adsorbed CH₃ on Ru(0001) with preadsorbed O at 11.8 atoms/nm², 1.02 nm² surface supercell
functional: optB88-vdW//rev-vdW-DF2
remark: the same calculation in rev-vdW-DF2 missed its lab check on clean surfaces
adsorption energy (negative if bound): -1.57 eV
change in adsorption energy from the clean surface (positive if weaker): 0.76 eV

SiCl₄/Rh(100) adsorption system
functional: RPBE//rev-vdW-DF2
remark: the same calculation in rev-vdW-DF2 missed its lab check
adsorption energy (negative if bound): 0.52 eV
formation energy (against HCl(g), SiH4(g) and H2(g)): -2.23 eV